[DFT-HSE06] monoclinic HfO2 (space group P21/c), La on Hf's site next to Ta on Hf's site, charge -1, spin 1/2, about C1 symmetry, nucleus: O with 1 Hf at 2.01 Å, 1 Ta at 2.02 Å and 1 La at 2.40 Å, 2.02 Å from the atom with the most spin: p-orbital spin population in the atom's PAW sphere = 0.004 electrons
[DFT-HSE06] monoclinic ZrO2 (space group P21/c), Hf on Zr's site next to interstitial O, charge -1, spin 1/2, about C1 symmetry, nucleus: O with 1 O at 2.04 Å, 1 Hf at 2.08 Å and 2 Zr at 2.15 to 2.21 Å, 2.04 Å from the atom with the most spin (remark: this charge is never the stable one): p-orbital spin population in the atom's PAW sphere = 0.332 electrons
[DFT-HSE06] alpha-Al2O3, complex formed by Zn at the Al position and Zn at the Al position, charge +1, spin 3/2, about C1 symmetry, nucleus: O with 3 Al at 1.89 to 1.96 Å and 1 Zn at 2.14 Å, 2.48 Å from the atom with the most spin (remark: the ground state is unsure): p-orbital spin population in the atom's PAW sphere = 0.363 electrons
[DFT-HSE06] HfSiO4 (space group I41/amd), La on Hf's site next to interstitial H, charge +1, spin 1/2, about C1 symmetry, nucleus: O with 1 Si at 1.65 Å and 1 Hf at 2.08 Å, with the most spin (remark: the defect's images may have set the spin's place): p-orbital spin population in the atom's PAW sphere = 0.468 electrons